Simulation summary

Within r²SCAN+rVV10, Sn$_2$Co$_4$CaSb$_{10}$ [#1] is found to have a modulus of rigidity of 62 GPa and an elastic modulus (E) of 153 GPa.